Computed values

PBEsol ΔSCF on r2SCAN geometries predicts that the complex formed by H at an interstitial site and Sc replacing Al (H_i–Sc_Al) in wurtzite AlN (charge +1, atom: Sc with 4 N at 2.03 to 2.13 Å, part of the defect) (remark: such values missed their lab check, which had only other elements) has a Sc 2p core-level binding energy shift relative to substitutional Sc on the Al site in charge state 0 of 1.06 eV.